Calculated properties

## IrCo<sub>3</sub> (space group Imm2, No. 44), biaxial ε<sub>∥</sub> = +0.8%, (001) plane
r2SCAN results
density of states N(E) averaged over approximately E<sub>F</sub> ± 0.2 eV: 0.844 states/eV per atom
⟨v<sub>F</sub>⟩: 3.307 10⁵ m/s
DOS spin polarization near E<sub>F</sub>: -41.20 %
highest spin magnetic moment among all atomic sites: 1.881 Bohr magnetons

## Hf<sub>2</sub>NbSe<sub>3</sub>Te<sub>3</sub> (space group P3m1, No. 156), biaxial ε<sub>∥</sub> = -2%, (0001) plane
LDA results
density of states N(E) averaged over approximately E<sub>F</sub> ± 0.2 eV: 0.456 states/eV per atom

## Ti<sub>2</sub>Zr<sub>2</sub>O (space group P4/mmm, No. 123)
WC results
density of states N(E) averaged over approximately E<sub>F</sub> ± 0.2 eV: 1.119 states/eV per atom

## YPd2Mg3 (space group P6/mmm)
PBEsol results
density of states N(E) averaged over approximately E<sub>F</sub> ± 0.2 eV: 0.575 states/eV per atom
shear modulus (VRH average): 35.79 GPa
VRH-averaged elastic modulus E: 92.84 GPa
second-order elastic constant C<sub>11</sub>: 110.1 GPa
second-order elastic constant C<sub>12</sub>: 50.17 GPa
second-order elastic constant C<sub>13</sub>: 56.74 GPa